First-principles data

## BaZrAs2O8 (space group #147), tin substituting for arsenic (SnAs), sublattice concentration 1/6
r2SCAN+D3(BJ) results
net magnetic moment of the simulation cell (spin only): 1 μB
largest on-site spin moment: 0.731 μB

## BaPtZn (space group #194), neutral zinc vacancy (VZn), 24-site supercell
r²SCAN results
remark: doubtful
density of states within about 0.4 eV of the Fermi energy: 0.398 states/eV per atom

## V2Pt3Zn (space group #123)
MACE-MPA-0 (machine-learned potential) results
G_VRH: 96.37 GPa
VRH-averaged elastic modulus E: 250.6 GPa
c11: 385.9 GPa
c12: 106.0 GPa
c13: 152.7 GPa
c33: 289.6 GPa

## Bi3S4 (space group #166), isolated sheet, 2 layers thick
r2SCAN+D3(BJ) results
density of states within about 0.2 eV of the Fermi energy: 0.319 states/eV per atom

## RuFeP4 (space group P2/m), (110) surface, 7.3 Å film
HISS results
calculated energy band gap: 0.2 eV

## SrIrZnGa (space group #160), neutral strontium vacancy (VSr), 32-atom simulation cell, with respect to the elemental phases
r²SCAN results
formation energy E_f: 2.9 eV

## Al2BPAs2 (space group P3m1)
HISS+SOC results
electron effective mass m*: 0.21 m0

## TiGa2Al3 (space group #115)
GGA-PBEsol results
density of states within about 0.4 eV of the Fermi energy: 0.458 states/eV per atom

## Sc2Ni9Ga (space group P4/mmm), Zn substituting for Ni (site 3 of 4), 1 in 36
GGA-PBEsol results
remark: doubtful: two programs disagree under PBEsol
net magnetic moment of the simulation cell (spin only): 4.731 μB

## rutile MgF2 (space group #136), (101) slab, slab thickness = 12.8 Å
r2SCAN+D4 results
surface energy: 1.0 J/m²

## Pt5Cu4 (space group #139)
r2SCAN+D3(BJ)-ATM results
cell volume per atom: 14 A^3/atom

## Ag2HgGeS3Se (space group #8), (010) slab, slab thickness = 11.9 Å
rMS-RPBEl results
CBM depth below vacuum: 4.8 eV

## WMoGe2 (space group P-6m2), (11-20) surface, 9.5 Å film
r2SCAN+SOC results
remark: doubtful: it includes the strain energy of another functional's geometry
surface energy: 2.1 J/m²

## Co5Ni6Cu (space group #65), gallium substituting for cobalt (GaCo) (site 2 of 3), sublattice concentration 1/15
r²SCAN results
lattice parameter a: 3.510 Å
unit-cell parameter b: 10.36 Å
lattice parameter c: 7.097 Å
⟨d_NN⟩ (dopant site, 12-fold coordination): 2.502 Å
per-atom volume change ΔV/V_0: 0.641 %

## ScTiN (space group #62), (100) slab, slab thickness = 5.3 Å
MS-PBEl results
remark: doubtful: it includes the strain energy of another functional's geometry
surface energy: 1.6 J/m²

## GaTaO4 (space group Pnc2), neutral Ta vacancy, 24-atom cell
r²SCAN results
average outward displacement of the defect's nearest neighbors: 0.107 Å
largest displacement magnitude among host-lattice atoms: 0.184 Å

## K2NaIrH6 (space group #225), (110) slab, slab thickness = 11.3 Å
SevenNet-l3i5 (machine-learned potential) results
surface energy: 0.2 J/m²

## tetragonal AgGaS2, yttrium substituting for silver (YAg), sublattice concentration 1/16
r²SCAN results
remark: doubtful
ΔE_sub: -0.5 eV

## LaRhPdSbAs (space group P4/nmm), (100) surface, 13.4 Å film
r2SCAN+SOC results
density of states within about 0.2 eV of the Fermi energy: 0.513 states/eV per atom

## Cu2HgSnTe4 (space group #121), iron substituting for copper (FeCu), sublattice concentration 1/8
BLYP results
remark: doubtful: the moment doesn't fit the electron count, so bands are partly filled on this k-mesh
net magnetic moment of the simulation cell (spin only): 3.37 μB
largest on-site spin moment: 3.094 μB

## Ta2W2SSe7 (space group #156), neutral tantalum vacancy (VTa) (site 2 of 2), 48-site supercell
r2SCAN+D3(BJ) results
average outward displacement of the defect's nearest neighbors: 0.026 Å
largest displacement magnitude among host-lattice atoms: 0.104 Å

## kesterite Cu2ZnGeS4 (space group I-4), Ni substituting for Cu (site 2 of 2), 12.5% Ni
vdW-DF-C09 results
net magnetic moment of the simulation cell (spin only): 1 μB
largest on-site spin moment: 0.737 μB

## Ca5Mg (space group #123)
MEAM (force field) results
compression modulus: 21 GPa

## SrCaAg3 (space group #63), (001) slab, slab thickness = 9.3 Å
v2-sregTM results
calculated energy band gap: 0.0 eV